Computed values

- plutonium(IV) oxide (PuO2) in #225, Cl_O center, 1 in every 16 substituted: PBEsol unit cell dimension a 5.404 Å, average nearest-neighbor distance at the 4-coordinate dopant site 2.487 Å, ΔV/V (per-atom volumes) 5.103 %
- Ba5Ga5Sn in #187, As_Sn center, 1 in every 4 substituted: r²SCAN unit cell dimension a 5.966 Å, unit cell dimension c 10.98 Å, average nearest-neighbor distance at the 5-coordinate dopant site 3.398 Å, ΔV/V (per-atom volumes) -1.241 %